Computed values

Calculations on BeS (P42/mnm) with DD-r2SCANH yield a calculated energy band gap of 4.87 eV. When BeS (F-43m) is measured, the band gap is 5.5 eV.

Calculations on AlNi₆Cr (P4/mmm) with PBEsol+SOC yield a calculated energy band gap of 0.00 eV.

Calculations on Y2GaAlN4 (C2/m) (+1% uniaxial strain along [010]) with TASK yield a calculated energy band gap of 2.04 eV.

Calculations on GeC (P3m1) with GW (G₀W₀@PBE) yield a calculated energy band gap of 2.55 eV.

Calculations on Au₅K₇Sb₄O₁₆ (P2) (cell parameters taken from K₇Ag₅Sb₄O₁₆) with r2SCANh yield a calculated energy band gap of 2.02 eV.

Calculations on NdCuSn3 (I4mm) with HSE (remark: not the ground state) yield a calculated energy band gap of 0.00 eV.

Calculations on LaY2B6 (R-3m) (+3% biaxial strain in the (0001) plane) with HSEsol yield a calculated energy band gap of 0.00 eV.

With SOGGA, we obtain for Ga₂NiHf₆ (P6̄2m) (uniaxial strain ∥ [0001]: -1.5%) a calculated energy band gap of 0.00 eV.

With r²SCAN, we obtain for AlMo₃Nb₃Ta (R3) (-0.75% equibiaxial strain in (112̄0)) a calculated energy band gap of 0.00 eV.

Calculations on Zn₂Be₄Se₅Te (P3m1) (+1% equibiaxial strain in (0001)) with r²SCAN yield a calculated energy band gap of 2.42 eV.

With HISS, we obtain for Ru₄Zr₂HfGe₄ (Immm) a calculated energy band gap of 0.00 eV.

With LDA (VWN), we obtain for PdNbNO (P4/nmm) (cell parameters taken from NbNiNO) a calculated energy band gap of 0.00 eV.